First-principles data

With SevenNet-0 (machine-learned potential), we obtain for NbMoRu2Co4 (Cmmm) a bulk modulus of 228 GPa.
With rev-vdW-DF2, we obtain for S (sulphur) (C222₁) a bulk modulus of 13 GPa. In the lab, S (amorphous, glassy) shows a bulk modulus of 7.9 GPa (273 K).